DFT results

Calculations on monoclinic ZrSnO4 (P2/c) (element: Zr) with harmonic phonons in HSE06 (as a correction to r2SCAN's) yield a root-mean-square displacement of Zr along one axis at 0 K by HSE06 of 0.0327 Å and a root-mean-square displacement of Zr along one axis at 298 K by HSE06 of 0.06 Å.

Calculations on monoclinic PbZrO4 (P2/c) (element: Zr) with harmonic phonons in HSE06 (as a correction to r2SCAN's) yield a root-mean-square displacement of Zr along one axis at 0 K by HSE06 of 0.0332 Å and a root-mean-square displacement of Zr along one axis at 298 K by HSE06 of 0.064 Å.